Computed values

hydroxyl-terminated α-Al2O3(0001) with 15.3 bridging OH groups per nm², etch step *Al + *OH + HCl(g) + H2O(g) → *Al-Cl + H2O(g) + H2O(g) (HCl turning OH into H2O, with H2O as the proton's relay), periodic surface cell, 1.37 nm² in area by r2SCAN+rVV10 (remark: not checked against measurements; a barrierless path may exist; a higher saddle may lie on the way; a lower path may exist; the saddle covers only a later part of the step; the saddle covers only part of the step; the saddle may be that of another motion) → reverse barrier (from the adsorbed products) 0.46 eV